We ran ωB97M-V//r²SCAN+rVV10 with a CCSD(T) cluster correction on the reaction PH3(g) + Cl* → PH2* + HCl(g) (exchange with a surface group; the two bonds swap partners) at a surface Si atom on Cl-covered Si(110) (1.25 nm² cell) (remark: not checked against measurements; includes the strain of a crowded layer) and found that its E_ads before reaction (negative = bound) is -0.20 eV, its reaction energy ΔE, separated reactants → separated products is 0.43 eV, its ΔE_rxn from the separated reactants to the adsorbed products, prior to desorption is 0.26 eV and its desorption energy of the gas-phase product is 0.17 eV. We ran ωB97M-V//r²SCAN+rVV10 on the reaction Si3H8(g) → Si2H5* + SiH3* (dissociative adsorption) at the two atoms of one dimer (bare Ge and bare Ge) on otherwise H-terminated Si(001)-(2×1) (2.36 nm² slab cell) (remark: not checked against measurements) and found that its E_ads before reaction (negative = bound) is -0.69 eV and its reaction energy from separated reactants to product is -2.51 eV. When the etch step *NH + HCl(g) → Cl (on 1 Ti) + *NH-H (HCl splitting its H-Cl bond; once the site has reacted with 1 HCl) on clean TiN(100) (lateral cell area of 1.16 nm²) is calculated with r²SCAN+rVV10 (remark: not checked against measurements), the E_ads before reaction (negative = bound) is -0.63 eV and the reaction energy relative to the separated reactants is -0.56 eV. When the reaction H2(g) + CH3* → H* + CH4(g) (exchange with a surface group; the molecule's H atom bonds to the surface group's C atom, and the rest of the molecule stays on the surface) at a surface In atom on otherwise clean InP(001)-2×4 with mixed dimers (a neighbouring P bears H, 2.77 nm² cell) is calculated with HSE06-D3(BJ)//r²SCAN+rVV10 (remark: not checked against measurements), the E_ads before reaction (negative = bound) is -0.08 eV, the reaction energy ΔE, separated reactants → separated products is -0.49 eV, the ΔE_rxn from the separated reactants to the adsorbed products, prior to desorption is -0.65 eV and the desorption energy of the gas-phase product is 0.16 eV. When the reaction SiH2Cl2(g) → SiHCl2* + H* (dissociative adsorption; SiHCl2 goes to the As atom and H to the Si atom) at the two atoms of one dimer (bare Si and bare As) on clean Si(001)-(2×1) surface (2.36 nm² slab cell) is calculated with HSE06-D3(BJ)//r²SCAN+rVV10 (remark: not checked against measurements; its electronic state is in doubt), the E_ads before reaction (negative = bound) is -0.64 eV and the reaction energy from separated reactants to product is -1.42 eV. When the reaction WF6 → WF5* + F* (dissociative adsorption) on bare wz-ZnO(10-10) surface (1.34 nm² slab cell) is calculated with r²SCAN+rVV10 (remark: not checked against measurements), the E_ads before reaction (negative = bound) is -2.15 eV and the reaction energy from separated reactants to product is -1.94 eV. We ran rev-vdW-DF2//r²SCAN+rVV10 on the etch step (*O)3SiF + H2O(g) → (*O)2SiF(OH) + *OH (H2O breaking the Si-O back bond) on (101) surface of α-cristobalite SiO2 with 4.9 fluorine atoms per square nanometer (periodic slab with a lateral area of 1.63 nm²) (remark: not checked against measurements) and found that its adsorption energy E_ads before reaction (negative = exothermic) is -0.27 eV, its product energy relative to the separated reactants is 0.42 eV and its reaction energy at the most favourable site found (product relative to separated reactants) is -0.09 eV. When the reaction SiH4(g) + Cl* → H* + SiH3Cl(g) (exchange with a surface group; the two bonds swap partners) at a surface Ge atom on Cl-terminated Ge(110) (1.36 nm² slab cell) is calculated with rev-vdW-DF2//r²SCAN+rVV10 (remark: not checked against measurements; includes the strain of a crowded layer), the E_ads before reaction (negative = bound) is -0.27 eV, the reaction energy ΔE, separated reactants → separated products is -0.64 eV, the ΔE_rxn from the separated reactants to the adsorbed products, prior to desorption is -0.89 eV and the desorption energy of the gas-phase product is 0.25 eV. We ran HSE06-D3(BJ)//r²SCAN+rVV10 on the etch step (*N)2(*NH)SiF + CHF3(g) → (*N)2SiF2···*NH(CHF2) (CHF3 adding across the Si-N back bond (to *NH)) on β-Si3N4(0001) slab covered with 6.0 F/nm² and 6.0 NH/nm² (periodic slab with a lateral area of 1.50 nm²) (remark: not checked against measurements) and found that its adsorption energy E_ads before reaction (negative = exothermic) is -0.22 eV, its product energy relative to the separated reactants is 3.10 eV and its reaction energy at the most favourable site found (product relative to separated reactants) is 1.94 eV. We ran rev-vdW-DF2//r²SCAN+rVV10 on the ligand transfer F* + Al(CH3)3 → CH3* + AlF(CH3)2, which hands CH3 to a top Al atom (originally bonded to 5 F) on amorphous AlF3 (lateral cell area of 1.39 nm²) (remark: not checked against measurements; one site of one small amorphous model) and found that its E_ads before reaction (negative = bound) is -0.94 eV, its overall reaction energy, separated reactants to separated products is -0.29 eV, its ΔE_rxn (separated reactants → adsorbed products, before desorption) is -1.37 eV and its desorption energy of the volatile product is 1.08 eV. We ran HSE06-D3(BJ)//r²SCAN+rVV10 on the ligand transfer F* + Hhfac → hfac* + HF, which hands hfac to a top Ga atom (originally bonded to 3 F and 2 O) on fluorinated β-Ga2O3(010) with 11.6 F/nm² (lateral cell area of 1.37 nm²) (remark: not checked against measurements; the surface is metastable, as it has a lower form) and found that its E_ads before reaction (negative = bound) is -1.26 eV, its overall reaction energy, separated reactants to separated products is -0.47 eV, its ΔE_rxn (separated reactants → adsorbed products, before desorption) is -1.15 eV, its desorption energy of the volatile product is 0.67 eV and its energy change of reaction at infinite separation of reactants and products, using the lowest-energy form of the surface found is -0.59 eV. We ran r²SCAN+rVV10 on the reaction N2H4(g) → N2H3* + H* (dissociative adsorption; N2H3 goes to the Al atom and H to the N atom) at two bonded surface atoms (bare Al and bare N) on clean AlN(10-10) (1.23 nm² cell) (remark: not checked against measurements) and found that its E_ads before reaction (negative = bound) is -2.71 eV and its reaction energy from separated reactants to product is -3.71 eV. When the reaction PH3(g) → PH2* + H* (dissociative adsorption) at the two atoms of one dimer (bare Si and bare Si) on clean Si(001)-2×1 with one Sb atom at the nearest top-layer site of the same type, not bonded to the site (2.36 nm² slab cell) is calculated with HSE06-D3(BJ)//r²SCAN+rVV10 (remark: not checked against measurements; the adsorbed state is at another site), the E_ads before reaction (negative = bound) is -1.43 eV. When the etch step CCl4(g) → CCl (on 3 Ru) + 3 Cl (each on 2 Ru) (CCl4 breaking its C-Cl bond) on clean (10-10) surface of ruthenium (lateral cell area of 0.92 nm²) is calculated with rev-vdW-DF2//r²SCAN+rVV10 (remark: not checked against measurements; its electronic state is in doubt; r2SCAN+rVV10's magnetism here may be an artefact), the E_ads before reaction (negative = bound) is -1.37 eV and the reaction energy relative to the separated reactants is -7.99 eV. When the reaction BH3(g) → BH2* + H* (dissociative adsorption; BH2 goes to the Sn atom and H to the Ge atom) at the two atoms of one dimer (bare Ge and bare Sn) on otherwise H-terminated Ge(001)-(2×1) (2.56 nm² slab cell) is calculated with rev-vdW-DF2//r²SCAN+rVV10 (remark: not checked against measurements), the E_ads before reaction (negative = bound) is -1.06 eV and the reaction energy from separated reactants to product is -1.12 eV. When the ligand transfer F* + Ga(NMe2)3 → NMe2* + GaF(NMe2)2, which hands NMe2 to a top Hf atom (originally bonded to 5 F and 3 O) on HfO2(-111) (monoclinic, fluorinated surface, 18.3 F/nm²) (lateral cell area of 1.31 nm²) is calculated with r²SCAN+rVV10 (remark: not checked against measurements; the starting site has a lower form; the surface is metastable, as it has a lower form), the E_ads before reaction (negative = bound) is -1.14 eV, the overall reaction energy, separated reactants to separated products is 0.50 eV, the ΔE_rxn (separated reactants → adsorbed products, before desorption) is -1.19 eV, the desorption energy of the volatile product is 1.69 eV and the energy change of reaction at infinite separation of reactants and products, using the lowest-energy form of the surface found is 0.31 eV. We ran rev-vdW-DF2//r²SCAN+rVV10 on the etch step HF(g) → F (on 3 Pd) + H (on 3 Pd) (HF breaking its H-F bond) on clean (111) surface of palladium (lateral cell area of 1.05 nm²) (remark: not checked against measurements; its electronic state is in doubt) and found that its E_ads before reaction (negative = bound) is -0.17 eV and its reaction energy relative to the separated reactants is 0.01 eV. When the reaction H2(g) + CH3* → H* + CH4(g) (exchange with a surface group; the molecule's H atom bonds to the surface group's C atom, and the rest of the molecule stays on the surface) at a surface Ga atom on otherwise clean GaP(001)-2×4 with mixed dimers (a neighbouring P bears H, 2.36 nm² cell) is calculated with rev-vdW-DF2//r²SCAN+rVV10 (remark: not checked against measurements), the E_ads before reaction (negative = bound) is -0.05 eV, the reaction energy ΔE, separated reactants → separated products is -0.35 eV, the ΔE_rxn from the separated reactants to the adsorbed products, prior to desorption is -0.46 eV and the desorption energy of the gas-phase product is 0.11 eV. We ran rev-vdW-DF2//r²SCAN+rVV10 on the etch step CCl4(g) → CCl3 (near the surface, with no covalent bond to it) + Cl (on 1 Ti), where the CCl3 is held as a cation (CCl4 breaking its C-Cl bond) on bare anatase TiO2(101) (1.16 nm² cell) (remark: not checked against measurements) and found that its E_ads before reaction (negative = bound) is -0.46 eV and its reaction energy relative to the separated reactants is 0.57 eV.